First-principles data

| compound | space group | system | theory | remark | result |
|---|---|---|---|---|---|
| InB3P2Sb2 | Pm | Se substituting for Sb (3-fold site), 12.5% Se | PBE | - | lattice constant a 5.496 Å; lattice constant b 3.322 Å; lattice constant c 8.329 Å; mean distance from the doped site to its 2 nearest neighbours 2.018 Å; change in volume per atom -0.367 % |
| D022 TiAl₃ | #139 | Hf_{Ti}, on 1 of 9 sublattice sites | r2SCAN | - | substitution energy 0.15 eV |
| Lu2SeS | P4/mmm | - | PET-OMAD-S (machine-learned potential) | - | volume 20.5 Å³/atom |
| (010) CsCNO surface | #62 | 9.6 Å thick film | PBE | doubtful: it includes the strain energy of another functional's geometry | surface energy 0.03 J/m2 |